First-principles data

Task: estimate the DFT (r2SCAN) result for Zn$_{13}$Al$_{2}$ (space group R$\bar{3}$m, #166).
Answer: ΔH$_{f}$ 0.09 eV per atom

Q: What does r²SCAN+rVV10 give for C6H6CoNO3P (space group P-1)?
A: The main component V$_{zz}$ of the EFG tensor at N is -6.19 ×10²¹ V/m², the nitrogen electric field gradient (EFG) asymmetry parameter is 0.06, the magnitude of the N quadrupole coupling constant is 3.06 MHz, the highest pure quadrupole resonance frequency of nitrogen is 2.34 MHz, the main component V$_{zz}$ of the EFG tensor at Co is -7.23 ×10²¹ V/m² and the cobalt electric field gradient (EFG) asymmetry parameter is 0.32.